According to PBEsol on rescaled r2SCAN geometries, N at a vacancy trap on the Al sublattice of RhAl (space group Pm-3m, no. 221) (remark: not checked against measurements) has a log10 of the vacancy concentration per host atom required to trap 50% of the N at 100 °C of -4.8, a log10 of the vacancy concentration per host atom required to trap 50% of the N at 400 °C of -3.1 and a log10 of the vacancy concentration per host atom required to trap 50% of the N at 800 °C of -2.2.
According to scalar-relativistic r2SCAN, an isolated pair of neutral O and Pd atoms (lowest electronic state found, relative to the separate atoms) (remark: not checked against measurements) has an interaction energy at a separation of 0.5 Å of 739.7 eV, an interaction energy at a separation of 0.6 Å of 398.6 eV, an interaction energy at a separation of 0.7 Å of 219.3 eV, an interaction energy at a separation of 0.8 Å of 125.1 eV, an interaction energy at a separation of 0.9 Å of 73.06 eV and an interaction energy at a separation of 1 Å of 42.55 eV.
According to CCSD(T)//ωB97X-D3(BJ), the dissociation of an isolated TiClI molecule into TiCl and I⁻ upon capture of a free electron (remark: not checked against measurements) has a 0 K thermochemical threshold energy of 0.75 eV.
At the LAK on r2SCAN geometries level, a Ga atom (bonded to 4 O at 1.82 to 1.89 Å) in amorphous phase of InGaZnO4 (270 K/ps quench) (defect-free, quenched sample 5) (remark: such values missed their lab check; a learned potential made the glass) shows a ⁷¹Ga quadrupole coupling C_Q (eQV_zz/h) of -15.7 MHz.
At the harmonic transition-state theory on RPBE//rev-vdW-DF2 level, the reaction C2H2* → 2 CH* on Ir(111) precovered with 23.3 B per nm² (1.03 nm² cell) (remark: the surface itself rearranges; the layer rearranges into a lower form than its reference; the saddle has no imaginary mode on a rigid slab; the layer rearranges into a higher form than its reference, and a lower one may exist; the search may have missed a lower arrangement of the layer) shows a log10 of the backward rate constant in site⁻¹ s⁻¹ at 300 °C and unit coverages of -6.8.
According to PBEsol ΔSCF on r2SCAN+rVV10 geometries, an F atom (bonded to C of the surface) of reacted XeF2 (split into Xe (with no bond to the surface), CH3F (with CH3 from the slab, with no bond to the surface) and F (on Si)) on amorphous SiO2 with a surface Si-CH3 density of 4.1 nm⁻² (coverage 0.69 per nm²) (remark: not checked against measurements; one small patch, and a learned potential made the glass; other products may be lower) has a F 1s core-electron binding energy shift (ΔCEBE) relative to F bound to Xe in an isolated XeF2 molecule of -0.08 eV.
According to HSE06-D3(BJ)//r2SCAN+rVV10, the reaction SiH3* → SiH2* + H* (decomposition of an adsorbed fragment; the group's H moves to a surface Ge atom that is three or more bonds from its site, and its Si atom bonds to a surface Ge atom that is two bonds from its site) at the two atoms of one dimer (Ge-SiH3 and Ge-H) on otherwise clean Si(001)-2×1, with its top layer of Ge (2.36 nm² cell) (remark: not checked against measurements) has a reaction energy to the product, at the best site found of -0.30 eV.
According to PBE0-D3(BJ)/SMD//B3LYP-D4 with 12 explicit outer waters, the aqueous equilibrium [Fe(H2O)6]³⁺ + P2O7⁴⁻ ⇌ [Fe(HP2O7)(OH)(H2O)3]⁻ + 2 H2O (ligand, in any protonation state: pyrophosphate) (remark: the same calculation in ωB97M-V/SMD missed its lab check; the method's mean absolute error on like measurements is 2.2 log units) has a common logarithm of the equilibrium binding constant at 25 °C of 16.3.
At the r2SCAN+rVV10//rev-vdW-DF2 level, Rh(acac)2 → Rh(CH3C(O)CHC(CH2)O)(acac) + H (all species adsorbed on Rh(211)) (acac: acetylacetonate) (remark: the same calculation in rev-vdW-DF2 missed its lab check; the slab's lower magnetic state isn't used) shows an ETS − EIS, with the adsorbed reactant as initial state of 0.25 eV.
At the DFT (PBEsol) level, S substituting for Cu at the metastable form of the Σ5 (310)[001] symmetric tilt grain boundary in θ-CuAl2 (one solute atom per 0.91 nm²) (remark: not checked against measurements; the solute relaxes over 1 Å off that site) shows a segregation energy at the most stable site, relative to a substitutional site in bulk CuAl2 (negative = favorable segregation) of -1.29 eV.
At the r2SCAN on HSE06 geometries level, S on Si's site next to interstitial O in diamond cubic Si (space group Fd-3m) (charge +1, spin 1/2, about C1 symmetry, nucleus: O with 2 Si at 1.60 to 1.64 Å, part of the defect, 3.88 Å from the atom with the most spin) shows a ¹⁷O quadrupolar coupling constant CQ of -4.92 MHz and a Voronoi spin population of the atom of 0.004 electrons.
At the r2SCAN+rVV10//rev-vdW-DF2 level, CH2CCHCH on Ru(10-15) (remark: the same calculation in rev-vdW-DF2 missed its lab check) shows a formation energy with CH4(g) and H2(g) as reference states of 3.08 eV.